Compound  Symmetry  Method  K0 [GPa]
Sr5Cu2O8  I4/mmm  r²SCAN+rVV10  111